formula  space group  functional  computed intrusion of filled surface bands into the bulk gap [eV]
BaMg3Al2Ge2O10Cl2  C2  a search for surface states (r2SCAN)  0.01